Simulation summary

Au$_2$Cu$_3$Pd$_3$ in Cmmm, orthorhombic, +1% (001) biaxial strain / DFT (r2SCAN) / density of states within about 0.2 eV of the Fermi energy 0.407 states/eV per atom / strain energy per atom 1.312 meV/atom / average in-plane stress (σ$_{xx}$ + σ$_{yy}$)/2 (tensile > 0) 1.239 GPa
SnPb$_2$HgTe$_4$ in P2/m, monoclinic / r2SCAN+rVV10+SOC / density of states within about 0.2 eV of the Fermi energy 0.248 states/eV per atom